Calculated properties

A Ti–vacancy defect pair (TiSi–VSi) in 4H-carborundum (4H polytype, charge -2, spin 1, on the hexagonal site of Si and the quasi-cubic site of Si, about Cs symmetry, nucleus: C with 3 Si at 1.83 Å, with the most spin, mean of 2 alike) was studied in hybrid DFT (HSE06), where its ¹³C isotropic hyperfine parameter a_iso equals 62.9 MHz, its dipolar ¹³C hyperfine coupling constant T (A∥ = a_iso + 2T) equals 23.4 MHz, its Voronoi spin population of the atom equals 0.537 electrons, its PAW-sphere s spin population of the atom equals 0.026 electrons and its l = 1 component of the spin population in the atom's PAW sphere equals 0.270 electrons.